Computed values

| crystal | space group | case | functional | remark | result |
|---|---|---|---|---|---|
| bare amorphous HfO2 | - | reaction MoCl5 → MoCl4* + Cl* at a full inhibitor layer of butanethiol (bound by BuSH → C4H9S* + H*; 0.8 per nm²), 1.19 nm² cell | rev-vdW-DF2//r2SCAN+rVV10 | not checked against measurements; one patch of a glass that a learned potential made | adsorbed-product state energy with respect to the isolated reactants -2.55 eV |
| Mo2C | Pbcn | H hopping between interstitial positions | r2SCAN+rVV10 on rescaled r2SCAN geometries | not checked against measurements | 3D migration energy barrier Em without zero-point correction 1.07 eV; energy barrier to diffusion in 3D with zero-point vibrational energy from r2SCAN 1.13 eV |
| the reaction AlH(CH3)2Cl* → AlH(CH3)Cl* + CH3* on Al/Rh-terminated RhAl(110) | - | - | optB88-vdW//rev-vdW-DF2 | the same calculation in rev-vdW-DF2 missed its lab check; a bond is so stretched that an adsorbate may be little more than its pieces; only an estimate, as no saddle converged; the top lies below the separated reactants or products | energy barrier for the surface reaction from the adsorbed initial state -0.01 eV |
| H-covered Ge(001)-2×1, strained by −3.0% in its plane | - | reaction H* + H* → H2(g) (recombinative desorption; both atoms leave one Ge atom) with both atoms from the first of two neighbouring top atoms that aren't dimerised (GeH-H and GeH-H), 2.41 nm² cell | RPBE//r2SCAN+rVV10 | not checked against measurements; includes a rearrangement after desorption | desorption energy of the volatile product -0.47 eV |
| amorphous HfO2 on amorphous SiO2 | - | Si atom (bonded to 4 O at 1.58 to 1.64 Å; 5.3 Å into the amorphous SiO2 from the interface) in a stack | HSE06 ΔSCF | atoms' shifts narrowly missed their lab check; one small model of the interface; the frozen core made Si's shifts 12% too large in test molecules | Si 2p chemical shift from the average binding energy in the bulk-like region of the amorphous SiO2 0.00 eV |
| Si(100) 2×1 with both atoms of every dimer bearing one H | - | etch step F2(g) → 2 F (together on a further Si), with the surface's Si-Si and Si-H parted (the first reaction of F2 near the Si-Si dimer bond of (*Si)2(*SiH)SiF), 1.18 nm² cell | transition-state theory on r2SCAN+rVV10 | this method missed its lab check on barriers; another bond may react more easily; the saddle may be that of another motion | common logarithm of the reaction frequency per free site in s⁻¹ at 250 °C, gas supplied at 1 Torr 4.6; common logarithm of the reaction frequency per free site in s⁻¹ at 600 °C, gas supplied at 1 Torr 4.5 |
| low-density a-InGaZnO4 (ρ = 4.75 g/cm³) | - | O atom (bonded to 1 In, 1 Ga and 1 Zn; 3.88 Å from the defect) at an O vacancy (charge +2; the missing O was bonded to 2 In and 1 Ga; nearest metals In at 2.2 Å, Ga at 2.3 Å, Zn at 2.8 Å and In at 3.3 Å) | HSE06 on r2SCAN geometries | such values missed their lab check; a learned potential made the glass; includes a lasting rearrangement of the glass | ¹⁷O quadrupolar coupling constant C_Q 4.70 MHz |
| diffusion of the Al vacancy along the (211) twin boundary in θ-CuAl2 | - | - | RPBE | not checked against measurements | segregation energy relative to the same defect in bulk CuAl2 (negative = favourable) -0.59 eV |
| RuAl | Pm-3m | free-standing 0.84 nm thick (110) film, 4 atomic layers, 300 K, current along [1-10] | RPBE on rescaled r2SCAN geometries | not checked against measurements; functionals differ widely on its moments | Sharvin conductance per unit width 8.96 G₀/nm; Sharvin conductance per unit area 0.813 ×10¹⁵ S/m²; ballistic conductance per area normalized to the bulk value 0.612; CRTA conductivity divided by the bulk value at identical τ 0.494 |
| single gas-phase pair of neutral La and Tl atoms | - | lowest electronic state found, relative to the separate atoms | scalar-relativistic LDA | not checked against measurements | interatomic potential at 0.4 Å 9476.9 eV; interatomic potential at 0.45 Å 6654.2 eV; interatomic potential at 0.5 Å 4825.0 eV; interatomic potential at 0.6 Å 2656.2 eV; interatomic potential at 0.7 Å 1533.3 eV; interatomic potential at 0.8 Å 930.8 eV |
| Si(001)-(2×1):H at an in-plane strain of −1.5% | - | neutral Ge atom on Si's site, 2.29 nm² cell | ωB97M-V//r2SCAN+rVV10 | r2SCAN+rVV10 missed its lab check | energy change on moving the atom from the ninth layer to the top layer 0.10 eV; layer-9-to-layer-2 segregation energy, negative values favour segregation -0.02 eV; segregation energy from the ninth to the third atomic layer (between the dimer rows), negative if favourable -0.03 eV; ΔE_seg (L9 → L3, sub-dimer-row site), <0 favourable 0.02 eV; energy change on moving the atom from the ninth to the fourth layer, between dimer rows -0.03 eV; E(layer 4, under a dimer row) − E(layer 9) 0.03 eV |
| the reaction AlF2* → AlF* + F* on Mo(321) | - | - | optB88-vdW//rev-vdW-DF2 | this method puts whole depositions too far uphill | surface reaction energy ΔE, each adsorbate in its own cell -0.27 eV |
| amorphous In-Ga-Zn oxide (In:Ga:Zn = 5:1:3) | - | O atom (bonded to 2 In, 1 Ga and 1 Zn; 3.47 Å from the defect) at an O vacancy holding one H (charge -1; as H on metal; the missing O was bonded to 2 In, 1 Ga and 1 Zn; nearest metals Ga at 2.0 Å, In at 2.2 Å, In at 2.2 Å, Zn at 2.3 Å and In at 3.4 Å) | LAK on r2SCAN geometries | such values missed their lab check; a learned potential made the glass; it may ionize in a larger cell; metals trap two of the electrons, and in HSE06 such forms are almost never as stable as charge +1 | ¹⁷O quadrupolar coupling constant C_Q 3.23 MHz |
| O at an interstitial site in amorphous In-Ga-Zn oxide (In:Ga:Zn = 2:1:3 at. ratio) | - | at a site where it rests at charge 0 as a peroxide ion, with O bonded to In at 2.09 Å, In at 2.19 Å, and O bonded to In at 2.20 Å, Zn at 2.24 Å, Fermi level at the conduction band minimum, against ½O2 | DD-PBE0 | a learned potential made the glass; not checked against measurements, and a related check on crystals missed; one site in one model | defect formation energy, q = 0 0.96 eV; defect formation energy, q = -2 -1.57 eV |
| antiphase boundary on (1 1 0) with displacement vector 1/2[1 -1 0] in L12 Al3Sc | - | - | DFT (r2SCAN) | not checked against measurements | anti-phase boundary energy 0.633 J/m² |
| surface reaction Ta(NH3)Br3* → TaBr3* + NH3* on the N termination of ε-phase TaN(10-11) | - | - | harmonic transition-state theory on optB88-vdW//rev-vdW-DF2 | the same calculation in rev-vdW-DF2 missed its lab check on barriers | log10 kf(200 °C) in s⁻¹ 5.1; log10 kf(300 °C) in s⁻¹ 6.7; log10 kf(400 °C) in s⁻¹ 7.8; log10(k_rev/s⁻¹) at 300 °C, per site at unit coverages 2.6 |
| β-Si3N4(0001) with 6.0 NH2 and 6.0 NH per nm² | - | band of the scissor of NH2 bonded to Si (3 modes per cell) at the reacting site after the step N-H* + SiMe3(NMe2) → N-SiMe2(NMe2)* + CH4, 1.5 nm² cell | DFT (PBEsol) | such values missed their lab check in r2SCAN+rVV10; the product may have lower forms | harmonic band position averaged over modes with intensities as weights 1444 cm^-1 |
| freestanding ZrO2 membrane with (001) faces and 6 cation layers, derived from the polar oIII polymorph (Pca2_1) | - | polar axis c, 1×2 cell, with 1 × (OH⁻ added on the positive face and H⁺ added on the negative face) per 53 Å² cell | r2SCAN+rVV10 | not checked against measurements | d_1,2 (cation layers numbered from the P+ surface) 2.483 Å; d_2,3 (cation layers numbered from the P+ surface) 2.588 Å; d_3,4 (cation layers numbered from the P+ surface) 2.552 Å; d_4,5 (cation layers numbered from the P+ surface) 2.595 Å; d_5,6 (cation layers numbered from the P+ surface) 2.542 Å |
| Si2N2O | Cmc2_1 | N–vacancy defect pair (N_O–Vac_O), charge +2, spin 1/2, about Cs symmetry, nucleus: Si with 1 O at 1.61 Å and 3 N at 1.70 to 1.75 Å, 4.18 Å from the atom with the most spin, mean of 2 alike | r2SCAN on HSE06 geometries | - | site spin magnetisation (Voronoi-cell integration) 0.003 electrons |
| single F atom inserted into amorphous Ti37Al27C36 | - | mean over cells, without zero-point energy | RPBE on rescaled r2SCAN geometries | not checked against measurements; a cell of the glass isn't fully settled; the glass itself settled at a site, which makes this unsure; a site's energy may be too low, if the glass itself settled; a most stable site has a host atom moved to another place, and a lower one may have been missed; for H in metallic glasses such barriers are mostly above the measured ones; a learned potential made the glass | diffusion barrier 1.40 eV |
| amorphous multicomponent oxide with In, Ga and Zn cations in a mole ratio of 2:3:1 | - | O atom (neighbours Ga at 1.80 Å (which has 4 O), Ga at 1.98 Å (5 O), In at 2.16 Å (4 O); 3.56 Å from the defect) at an O vacancy (charge +1; the missing O was bonded to 1 In, 1 Ga and 1 Zn; nearest metals Ga at 1.7 Å, Zn at 2.0 Å, In at 2.1 Å, In at 3.2 Å and Zn at 3.5 Å) | HSE06 on r2SCAN geometries | a learned potential made the glass; this form is never the stable one in HSE06 | spin-up minus spin-down s-electron count in the atomic PAW sphere 0.004 electrons; p-orbital spin population in the atom's PAW sphere 0.046 electrons |
| Rh5 cluster adsorbed on graphene | - | unreacted with the surface | DFT (PBEsol) | the same calculation in r2SCAN+rVV10 missed its lab check | energy of the heaped or upright form less the flat-lying form -0.60 eV |
| bare CoSi2(111), ending in a Si-Co-Si trilayer | - | C atom (bonded to 3 H and C) of intact adsorbed EtSH, coverage 0.91 per nm² | PBEsol ΔSCF on r2SCAN+rVV10 geometries | not checked against measurements; the hole is probably overscreened in this small cell; a charge-transfer final state, so the main line may lie higher | core-level C 1s binding-energy shift (relative to C bonded to 3 H and C in gaseous EtSH, after adding the adsorbate-free surface's work function) -0.35 eV |
| gas-phase dissociative electron attachment e⁻ + MoEtCl4 → MoEtCl3 + Cl⁻ | - | - | B2GP-PLYP-D3(BJ)//ωB97X-D3(BJ) | not checked against measurements | 0 K thermochemical limit for the reaction -1.24 eV |
| cubic SiC (3C, F-43m) with 6.25% of the carbon atoms replaced by antimony (3.0×10²¹ cm⁻³) | - | periodic array of neutral dopants, at the undoped r2SCAN lattice, no spin-orbit coupling | TASK on r2SCAN geometries | not checked against measurements | mean energy of the Sb p level in the valence band (above the valence band edge) -0.63 eV; bottom of the Sb p level in the valence band (above the valence band edge) -1.20 eV; top of the Sb p level in the valence band (above the valence band edge) -0.08 eV; filling of the Sb p level in the valence band 100 %; share on Sb of the Sb p level in the valence band 35 % |
| step in which adsorbed MoI4 and adsorbed SiI3 react to give adsorbed MoI3 and adsorbed SiI4 on Si-terminated tetragonal MoSi2(112) | - | - | optB88-vdW//rev-vdW-DF2 | this method puts whole depositions too far uphill; an adsorbate has partly split | surface reaction energy ΔE, each adsorbate in its own cell -1.32 eV |
| MoCl surface species on a Mo5Si3(110) slab with silicon termination | - | - | optB88-vdW//rev-vdW-DF2 | the same calculation in rev-vdW-DF2 missed its lab check | formation energy with Mo(s), HCl(g) and H2(g) as reference states -0.68 eV |
| a-SiO2 slab with 4.1 surface OH per nm² | - | Si2Cl6 adsorbed on a full inhibitor layer of (dimethylamino)trimethylsilane (bound by SiMe3(NMe2) + H* → SiC3H9* + C2H7N; 2.8 per nm²), 1.45 nm² cell, gas at 10 Pa | transition-state theory on rev-vdW-DF2//r2SCAN+rVV10 | not checked against measurements; one patch of a glass that a learned potential made; the slab has a lower form; with estimated vibrations | common logarithm of the fraction of sites occupied by the intact molecule at equilibrium at 400 °C, disregarding reactions -10.4 |
| amorphous In-Zn-O with In:Zn = 1:5 | - | O atom (neighbours Zn at 1.97 Å (which has 4 O), Zn at 1.98 Å (4 O), Zn at 2.00 Å (3 O), In at 2.14 Å (5 O); 3.66 Å from the defect) at an O vacancy (charge 0; the missing O was bonded to 1 In and 3 Zn; nearest metals Zn at 1.6 Å, Zn at 1.7 Å, In at 2.2 Å, Zn at 2.6 Å and Zn at 3.1 Å) | LAK on r2SCAN geometries | such values missed their lab check; a learned potential made the glass | ¹⁷O quadrupolar coupling constant C_Q -3.02 MHz; EFG tensor asymmetry 0.50 |
| an extra Ge atom in amorphous SiO2 | - | charge 0, mean over cells | HSE06 on r2SCAN geometries | not checked against measurements; a learned potential made the glass; an electronic state is unsure | migration barrier over 10 Å from the lowest-energy site 2.00 eV |
| gas-phase reaction Si(CH3)2(N(CH3)2)2 + cyclo[NHSiH2NHSiH2] → Si(CH3)2(N(CH3)2)(cyclo[NSiH2NHSiH2]) + HN(CH3)2 | - | second reactant: a molecular model of a silazane ring of two Si; surface modeled: silicon nitride | ωB97X-D3(BJ) | a structure keeps a stray imaginary mode | d(H–N) of the reacting bond in the second reactant 1.00 Å; H-N Mayer BO (reacting bond, reactant 2) 0.96 |
| aqueous [Mn(H2PO4)(H2O)5]⁺ | - | octahedral, sextet, ligand bound by 1 phosphoryl O, protonated at phosphoryl O ×2; ligand, in any protonation state: phosphate | ωB97M-V/SMD//B3LYP-D4 with no outer waters | - | HOMO energy -9.547 eV; LUMO energy (may be a diffuse state) 0.407 eV; implicit solvation energy -389.1 kJ/mol; electric dipole moment μ (centre-of-mass origin) 17.34 D |